Calculated properties

compound	symmetry	theory	shear modulus (VRH average) [GPa]	polycrystalline Young's modulus (Hill) [GPa]	second-order elastic constant C11 [GPa]	second-order elastic constant C12 [GPa]	second-order elastic constant C13 [GPa]	second-order elastic constant C33 [GPa]
trigonal Hf1 N3 V1 Zr1	P3m1, no. 156	SevenNet-l3i5 (machine-learned potential)	94.62	249.1	359.3	177.8	162.8	314.1